Computed values

compound & case & theory & remark & result \\
\hline
breaking of the Si–O bond in the SiO$_2$ model compound Si(OSiH$_3$)(OH)F-OSiH$_3$ by HF combined with H$_3$PO$_4$ under aqueous conditions & 3 additional explicit water molecules, 1 M preassociated etchant, associative pathway & PBE0-D3(BJ)/SMD//B3LYP-D4 & this method missed its lab check & ΔG$_{RC}$ relative to isolated reactants (T = 25 °C) 22.8 kJ mol⁻¹; relative Gibbs energy of TS1 (Si-F bond forming and H transfer, 25 °C, separated reactants taken as zero) 41.8 kJ mol⁻¹; ΔG of TS2 vs. separated reactants (H transfer, 25 °C) 33.3 kJ mol⁻¹; Gibbs free energy change from the separated reactants to the second intermediate, an adduct, at 25 °C 32.6 kJ mol⁻¹; relative Gibbs energy of TS3 (Si-O scission, 25 °C, separated reactants = 0) 40.6 kJ mol⁻¹; ΔG(separated reactants → product complex) at 25 °C 15.4 kJ mol⁻¹ \\
wet-etch reaction in which aqueous F⁻ breaks the Si-Si bond of silicon modeled as a SiH(SiH$_3$)$_2$-SiH$_3$ cluster & 6 extra explicit H2O, [etchant] = 1 M, direct route, no adduct & r2SCAN-D4/SMD//B3LYP-D4 & this method missed its lab check & ΔG$_{RC}$ relative to isolated reactants (T = 25 °C) 27.8 kJ mol⁻¹; relative free energy of the post-cleavage intermediate carrying a new group on its center (25 °C, sum of isolated reactants set to zero) 110.2 kJ mol⁻¹; free energy of the second transition state (Si-O bond formation with 2 hydrogen transfers) with respect to the isolated reactants at 25 °C 112.6 kJ mol⁻¹; ΔG(separated reactants → product complex) at 25 °C -3.9 kJ mol⁻¹ \\
SiGe etching by aqueous HF$_2$⁻ plus NH$_4$⁺ (cluster GeH$_2$(OH)-SiH$_3$, Ge-Si bond broken) & explicit solvation by 3 extra waters, 1 molar etchant in preassociated form, direct channel, not via an adduct & PBE0-D3(BJ)/SMD//B3LYP-D4 & this method missed its lab check & ΔG$_{RC}$ relative to isolated reactants (T = 25 °C) 16.6 kJ mol⁻¹; free-energy barrier from the separated reactants for Ge–F bond formation and Ge–Si bond cleavage with hydrogen transfer at 25 °C 147.6 kJ mol⁻¹; ΔG(separated reactants → product complex) at 25 °C 2.6 kJ mol⁻¹ \\
the aqueous cleavage of the B-O bond of B(OH)2-OSi(OH)3 (a cluster model of borosilicate glass) by acid hydrolysis with H3O⁺ & 6 further explicit waters, etchant at 1 mol/L, associative path & ωB97M-V/SMD//B3LYP-D4 & this method missed its lab check; probably too high, as the hydronium must stay beside the bond & ΔG$_{RC}$ relative to isolated reactants (T = 25 °C) 12.0 kJ mol⁻¹; G(TS1) − G(separated reactants) for B–O formation at 25 °C 48.1 kJ mol⁻¹; G(first intermediate, adduct) − G(separated reactants) at 25 °C 38.7 kJ mol⁻¹; Gibbs free energy change from the separated reactants to the second intermediate, an adduct, at 25 °C 53.0 kJ mol⁻¹; ΔG(separated reactants → product complex) at 25 °C 24.1 kJ mol⁻¹ \\
the aqueous cleavage of the Ge-Si bond of Ge(SiH3)(OH)F-SiH3 (a cluster model of SiGe) by water & 3 further explicit waters, in pure water, associative path & r2SCAN-D4/SMD//B3LYP-D4 & this method missed its lab check & ΔG$_{RC}$ relative to isolated reactants (T = 25 °C) 9.6 kJ mol⁻¹; G(first intermediate, adduct) − G(separated reactants) at 25 °C 53.0 kJ mol⁻¹; ΔG(isolated reactants → transition state 2) for cleavage of the Ge–Si bond at 25 °C 148.2 kJ mol⁻¹; relative Gibbs energy ΔG of INT2 (bond cleaved, incoming group bound to the central atom, 25 °C, separated reactants as zero) 140.6 kJ mol⁻¹; ΔG(separated reactants → product complex) at 25 °C -10.0 kJ mol⁻¹ \\
Si-C bond rupture in the SiF$_3$-CH$_2$NH$_2$ model cluster by HF(aq), representing a pristine or plasma-processed low-k film & 3 additional explicit water molecules, 1 M etchant, associative mechanism & ωB97M-V/C-PCM//B3LYP-D4 & this method missed its lab check & ΔG$_{RC}$ relative to isolated reactants (T = 25 °C) 7.6 kJ mol⁻¹; relative Gibbs energy of TS1 (Si-O bond forming and H transfer, 25 °C, separated reactants taken as zero) 23.0 kJ mol⁻¹; G(first intermediate, adduct) − G(separated reactants) at 25 °C -46.1 kJ mol⁻¹; free energy of the second transition state (Si-F bond formation with 3 hydrogen transfers) with respect to the isolated reactants at 25 °C -4.2 kJ mol⁻¹; Gibbs free energy change from the separated reactants to the second intermediate, an adduct, at 25 °C -52.8 kJ mol⁻¹; Gibbs energy of the third transition state relative to the separated reactants (Si-C breaking and H transfer, 25 °C) 51.9 kJ mol⁻¹ \\
breaking of the Sc-O bond by HF(aq) in scandium silicate modeled as the cluster Sc(OH)$_2$(H$_2$O)-OSi(OH)$_3$ & 3 extra explicit H2O, [etchant] = 1 M, incoming ligand coordinates to the metal first & ωB97M-V/C-PCM//B3LYP-D4 & this method missed its lab check; includes the metal's uptake of water; the metal may hold too few waters; forms with a further bridge, which can be much lower, were left out & ΔG$_{RC}$ relative to isolated reactants (T = 25 °C) -77.6 kJ mol⁻¹; G(TS1) − G(separated reactants) for Sc–F formation at 25 °C -42.7 kJ mol⁻¹; Gibbs free energy of the intermediate (bond intact, new non-water ligand on the metal) relative to the separated reactants at 25 °C -110.3 kJ mol⁻¹; ΔG(isolated reactants → transition state 2) for cleavage of the Sc–O bond at 25 °C -55.2 kJ mol⁻¹; ΔG(separated reactants → product complex) at 25 °C -91.3 kJ mol⁻¹ \\
Ge-N scission by HF at an oxidized Ge nitride surface (aqueous, cluster model GeF$_3$-NHGe(OH)$_3$) & 3 additional explicit water molecules, 1 M etchant, associative mechanism & LC-ωPBE-D3(BJ)/SMD//B3LYP-D4 & this method missed its lab check & ΔG$_{RC}$ relative to isolated reactants (T = 25 °C) 23.5 kJ mol⁻¹; relative Gibbs energy of TS1 (Ge-O bond forming and H transfer, 25 °C, separated reactants taken as zero) 29.3 kJ mol⁻¹; G(first intermediate, adduct) − G(separated reactants) at 25 °C 0.8 kJ mol⁻¹; Gibbs free energy change from the separated reactants to the second intermediate, an adduct, at 25 °C 13.7 kJ mol⁻¹; free energy of adduct intermediate IM3 with respect to the isolated reactants at 25 °C -16.4 kJ mol⁻¹; Gibbs energy of the fourth transition state relative to the separated reactants, Ge-F forms and H transfer, 25 °C -4.9 kJ mol⁻¹ \\